DFT results

the orthorhombic Mo6NbTa5 (001) surface (space group Immm) (13.5 Å thick) was studied in HSE12s, where its density of states within about 0.2 eV of the Fermi level equals 0.706 states/eV per atom.
Within PBEsol, a neutral vacancy on the palladium sublattice (site 3 of 3) in rhombohedral Pd4Lu3 (space group R-3) (28 atoms/cell) is found to have a density of states within about 0.4 eV of the Fermi level of 0.491 states/eV per atom.
A neutral vacancy on the antimony sublattice in monoclinic AgRbCsSb (space group P21/m) (vs. pure elements, 32 atoms/cell) was studied in PBEsol+D3(BJ) (remark: doubtful: it includes the strain energy of another functional's geometry), where its formation energy equals 2.88 eV.
Experimentally, undoped VYO4 (I41/amd) has a band gap of 3.7 eV (host lattice of activated phosphor). Within M06-2X, a copper-for-vanadium substitution in scheelite-type VYO4 (space group I41/a) (1/4 substitution) (remark: doubtful) is found to have a theoretical widest gap near the Fermi level of 2.763 eV.
Within HSE06, hexagonal BeNaSb (space group P63/mmc) is found to have a theoretical smallest direct gap of 2.117 eV.
cubic Al3V2 (space group P4132) was studied in HSE06 (remark: doubtful: it includes the strain energy of another functional's geometry), where its formation energy equals -0.21 eV/atom.
The neutral copper interstitial in trigonal TiNaKF6 (space group P312) (27 atoms/cell) was studied in PBEsol, where its net spin moment of the cell equals 1 μB and its largest spin moment on one atom equals 0.333 μB.
Within PBEsol, a sodium-for-strontium substitution in cubic Ir4YSr (space group F-43m) (1/4 substitution) is found to have a substitution energy of 0.95 eV.